Computed values

O₆Pb₂SnZr in No. 99, P4mm-ordered, unlike-pair fraction 33% | r²SCAN | energy relative to the I4mm order: 11.40 meV/atom
InN₃ScY in No. 65 | r²SCAN (remark: doubtful: it includes the strain energy of another functional's geometry) | energy relative to the I4mm order: 7.113 meV/atom
YSc2In2N5 in Cmcm | GGA-PBE | energy relative to the I4mm order: 3.952 meV/atom
MoO₅W in No. 65 | LAK (remark: doubtful: it includes the strain energy of another functional's geometry) | energy relative to the I4mm order: -5.353 meV/atom
BiLa₄Sb in No. 63 | r2SCAN+SOC (remark: doubtful: it includes the strain energy of another functional's geometry) | energy relative to the I4mm order: 1.777 meV/atom
HfN₃NbTi in No. 63 | GGA-PBE (remark: doubtful: it includes the strain energy of another functional's geometry) | energy relative to the I4mm order: 6.260 meV/atom
InN₅Sc₃Y in No. 63 | LDA (remark: doubtful: it includes the strain energy of another functional's geometry) | energy relative to the I4mm order: 3.998 meV/atom